Simulation summary

Compound  Space group  Method  Lowest optical phonon at the zone centre (negative if imaginary) [cm⁻¹]
tetragonal VTiC2  P4/mmm  PBE  277.8
tetragonal Zn5Se2Te3  I-4m2  PBEsol  42.21